Computed values

r²SCAN predicts that rhombohedral barium gold phosphide (BaAu4P2) (R-3m, rhombohedral) has a density of states within about 0.2 eV of the Fermi level of 0.193 states/eV per atom.
PBE gives MgZnO2 (Pmn21) (remark: without LO-TO splitting) a highest zone-center phonon frequency of 532 cm⁻¹.
PBE predicts that orthorhombic BrCsI2Sn (Imma, orthorhombic) (ordered, space group C2/m) has a mean electron effective mass of 0.11 electron masses.
r²SCAN predicts that Ni6SbTe2 (I4mm) has a volume of 15.2 Å³ per atom.